Computed values

r2SCAN+U+rVV10 gives Mn(NH3)2F2 (C2/m) an average QTAIM charge of Mn of 1.58 e, an average QTAIM charge of N of -1.24 e, an average QTAIM charge of H of 0.43 e and an average QTAIM charge of F of -0.84 e. r2SCAN meta-GGA gives Ti2FeRu4RhB2 (P2/m) an average QTAIM charge of Ti of 1.55 e, an average QTAIM charge of Fe of 0.47 e, an average QTAIM charge of Ru of -0.59 e, an average QTAIM charge of Rh of -0.70 e and an average QTAIM charge of B of -0.25 e. r2SCAN+rVV10 gives Sn7Te10 (R-3m) an average QTAIM charge of Sn of 0.71 e and an average QTAIM charge of Te of -0.50 e. r2SCAN meta-GGA predicts that AgAu6Sb (Fmmm) has an average QTAIM charge of Ag of 0.25 e, an average QTAIM charge of Au of -0.14 e and an average QTAIM charge of Sb of 0.58 e. r2SCAN meta-GGA predicts that BaCuAl2 (R3m) has an average QTAIM charge of Ba of 1.12 e, an average QTAIM charge of Cu of -1.78 e and an average QTAIM charge of Al of 0.33 e. r2SCAN meta-GGA predicts that SrCuAuSi2 (I-4m2) has an average QTAIM charge of Sr of 1.38 e, an average QTAIM charge of Cu of -0.08 e, an average QTAIM charge of Au of -1.04 e and an average QTAIM charge of Si of -0.12 e. r2SCAN meta-GGA gives RhIrPt2 (P4/nmm) an average QTAIM charge of Rh of 0.23 e, an average QTAIM charge of Ir of 0.06 e and an average QTAIM charge of Pt of -0.14 e. r2SCAN+rVV10 gives Sr2MnZrSe5 (Cmc21) an average QTAIM charge of Sr of 1.52 e, an average QTAIM charge of Mn of 1.07 e, an average QTAIM charge of Zr of 2.06 e and an average QTAIM charge of Se of -1.23 e. r2SCAN meta-GGA gives Ni3Pt2Al4 (C2/m) an average QTAIM charge of Ni of -0.76 e, an average QTAIM charge of Pt of -2.77 e and an average QTAIM charge of Al of 1.96 e. r2SCAN meta-GGA gives LaOs2Al2B (P4/mmm) an average QTAIM charge of La of 1.50 e, an average QTAIM charge of Os of -1.76 e, an average QTAIM charge of Al of 1.20 e and an average QTAIM charge of B of -0.37 e. r2SCAN+rVV10 predicts that C10H11ClO2 (P-1) has an average QTAIM charge of C of 0.19 e, an average QTAIM charge of H of 0.07 e, an average QTAIM charge of O of -1.18 e and an average QTAIM charge of Cl of -0.31 e. r2SCAN meta-GGA gives HfTi2Ni3PdAs4 (Pm) an average QTAIM charge of Hf of 1.71 e, an average QTAIM charge of Ti of 1.43 e, an average QTAIM charge of Ni of -0.15 e, an average QTAIM charge of Pd of -0.60 e and an average QTAIM charge of As of -0.88 e. r2SCAN meta-GGA gives GdReH9 (P63/mmc) an average QTAIM charge of Gd of 1.90 e, an average QTAIM charge of Re of 1.12 e and an average QTAIM charge of H of -0.33 e. r2SCAN meta-GGA gives NiPt6Cu (C2/m) an average QTAIM charge of Ni of 0.54 e, an average QTAIM charge of Pt of -0.17 e and an average QTAIM charge of Cu of 0.47 e. r2SCAN meta-GGA gives Ag2GaSn (P21/m) an average QTAIM charge of Ag of -0.26 e, an average QTAIM charge of Ga of 0.26 e and an average QTAIM charge of Sn of 0.26 e. r2SCAN+rVV10 predicts that Cs3Rb2Cl3F2 (I4/mmm) has an average QTAIM charge of Cs of 0.86 e, an average QTAIM charge of Rb of 0.88 e, an average QTAIM charge of Cl of -0.86 e and an average QTAIM charge of F of -0.88 e. r2SCAN meta-GGA predicts that Ag4AuF5 (Immm) has an average QTAIM charge of Ag of 0.85 e, an average QTAIM charge of Au of 0.03 e and an average QTAIM charge of F of -0.69 e. r2SCAN meta-GGA predicts that Ba2NiCu3Si2 (P3m1) has an average QTAIM charge of Ba of 1.15 e, an average QTAIM charge of Ni of -0.50 e, an average QTAIM charge of Cu of -0.32 e and an average QTAIM charge of Si of -0.41 e. r2SCAN meta-GGA gives CsBeH3 (C2/m) an average QTAIM charge of Cs of 0.83 e, an average QTAIM charge of Be of 1.63 e and an average QTAIM charge of H of -0.82 e. r2SCAN+rVV10 predicts that ordered Ba0.5Ca2.5As2 (C2/m) has an average QTAIM charge of Ba of 1.27 e, an average QTAIM charge of Ca of 1.40 e and an average QTAIM charge of As of -2.07 e. r2SCAN+rVV10 gives C14H12MnNO3 (P-1) an average QTAIM charge of N of -1.25 e, an average QTAIM charge of H of 0.06 e, an average QTAIM charge of Mn of 1.03 e, an average QTAIM charge of C of 0.23 e and an average QTAIM charge of O of -1.23 e. r2SCAN+rVV10 gives CsRbAuCl (R3m) an average QTAIM charge of Cs of 0.81 e, an average QTAIM charge of Rb of 0.82 e, an average QTAIM charge of Au of -0.78 e and an average QTAIM charge of Cl of -0.85 e. r2SCAN+rVV10 predicts that Na3DyCl6 (P21/c) has an average QTAIM charge of Na of 0.89 e, an average QTAIM charge of Dy of 2.13 e and an average QTAIM charge of Cl of -0.80 e. r2SCAN+rVV10 predicts that NH4H2PO2 (Cmme) has an average QTAIM charge of N of -1.24 e, an average QTAIM charge of H of 0.15 e, an average QTAIM charge of P of 3.43 e and an average QTAIM charge of O of -1.54 e.